Hf₆IrPt (space group Pm-3) was studied in vdW-DF-cx (remark: doubtful: it includes the strain energy of another functional's geometry), where its E_mix (ref. Hf₃Pt and Hf₃Ir, both Pm-3n) equals 2.516 meV per atom.